Q: What does N12 give for ordered In0.5Ga0.5Se0.25Te0.75 in R3m (-3.6% (0001) biaxial strain, out-of-plane dimension fixed) (remark: doubtful)?
A: The density of states within about 0.2 eV of the Fermi level is 0.358 states/eV per atom.